ordered Sr2InAu3Sn1.5Ge2.5 (Fmm2); r²SCAN; calculated density 8.780 g/cm3; mean nearest-neighbor separation 2.804 Å; avg. distance from Sn to its 4 NNs 2.787 Å; avg. distance from Ge to its 4 NNs 2.725 Å
ordered MgTe0.5Se0.5 (P4/mmm); HSE; calculated density 4.552 g/cm3; mean nearest-neighbor separation 2.848 Å; avg. distance from Se to its 6 NNs 2.855 Å; avg. distance from Te to its 6 NNs 2.855 Å